Computed values

We ran PBEsol on zirconium incorporated on the hafnium sublattice in HfK2O6Po (Fm-3m) (1/4 substitution) and found that its computed maximum bandgap in the neighbourhood of the Fermi energy is 2.208 eV and its computed HOMO-LUMO gap is 0.536 eV.
We ran PBEsol on the (110) surface of TiVAl2 (P4/mmm) (7.7 Å film) and found that its E_vac − EF is 4.2 eV.
We ran SCAN0 on Cl substituting for Br (site 2 of 4) in AlBr4 (P-1) (2.5% Cl) and found that its computed maximum bandgap in the neighbourhood of the Fermi energy is 4.431 eV and its computed HOMO-LUMO gap is 4.431 eV.
We ran PBEsol on Pd2PtTe6 (R-3) and found that its V/N is 24 Å³ per atom.
When Ag3PSe4 (I-42m) is calculated with PBEsol, the highest Γ-point phonon frequency of the simulation cell is 366.5 cm-1.
When a Bi2GaIn6(0 0 1) slab (C2/m) (7.9 Å thick film) is calculated with HISS, the density of states within about 0.2 eV of the Fermi energy is 0.366 states/eV per atom.
When Cl6K2LiSc (I4/m) is calculated with PBEsol, the computed maximum bandgap in the neighbourhood of the Fermi energy is 3.901 eV and the computed HOMO-LUMO gap is 3.901 eV.
When a CrI3Rb(1 0 0) slab (C2/m) (13.6 Å thick film) is calculated with r²SCAN (remark: doubtful: the cell's symmetry or starting geometry may have kept it from a lower structure), the E_vac − EF is 3.8 eV.
We ran optB86b-vdW on A15 Cr3Pt (Pm-3n) and found that its density of states within about 0.4 eV of the Fermi energy is 1.400 states/eV per atom.
We ran rVV10 on a freestanding sheet of S4SnZr (C2/m) (1 layer thick) and found that its EA is 5.5 eV.
We ran PBEsol+DMFT on substitutional beryllium in Ni (1/27 substitution) and found that its maximum PM-phase persistent d-shell moment is 0.296 Bohr magnetons and its highest instantaneous on-site magnetic moment of the d electrons is 1.040 Bohr magnetons.
We ran r²SCAN on the (110) surface of RuCo4Ni3 (Pmm2) (8.1 Å film) and found that its total magnetic moment per atom is 1.4 μ_B/atom.